[PBEsol0] cesium rubidium tin iodide CsRbSnI₆ in F-43m (remark: doubtful: it includes the strain energy of another functional's geometry): energy of mixing from Cs2SnI6 and Rb2SnI6 in the Fm-3m structure = 0.171 meV/atom